DFT results

Formula; Space group; Functional; Remark; Result
LiPtRhO4(011) surface; Imma; DFT-r2SCAN; may be polar; surface energy 1.57 J/m2
LiCa2Y2AsS4; C2/m; r2SCAN+rVV10; -; theoretical least direct gap 1.01 eV
BaCaSiO3(CN2); Cc; DFT-r2SCAN; -; volume 15.8 Å³/atom
Mg2PdAgGeSb; Pmm2; r2SCAN+rVV10; -; "contrast of the reflectance between polarisations at 633 nm 4 points; redness a* less yellowness b* 60"
rutile ruthenium(IV) oxide; -; DFT-HSE06; -; "largest atomic moment 1.07 μB; magnetisation 0.00 T"
Ti3N2Cl2; R-3m; DFT-r2SCAN; -; energy of formation -1.83 eV/atom
RbMnN2; Cmce; DFT-r2SCAN; -; net moment 0.00 μB/atom
ordered In0.25Ga0.75As; I-42m; DFT-r2SCAN; -; volume 24.1 Å³/atom